Computed values

At the DFT (PBEsol) level, Pb2La2ZnW2O12 (R-3) shows an enthalpy of formation of -2.4 eV atom⁻¹.